Compound, Case, Method, Remark, Core-level Ti 2p3/2 binding-energy shift (relative to the substrate's own line) [eV]
"TiN(111), with a full layer of O in the places of the next N, and H on one O in three", "surface Ti atom (bonded to 3 O, and to O of the adsorbate; 0.6 Å above the adsorbate-free surface's top heavy atom) beside adsorbed atomic O, coverage 1.08 per nm²", RPBE ΔSCF on r2SCAN+rVV10 geometries, "its lab check passed, but had no case like this; an idealized termination; a bond of the surface opens", 1.23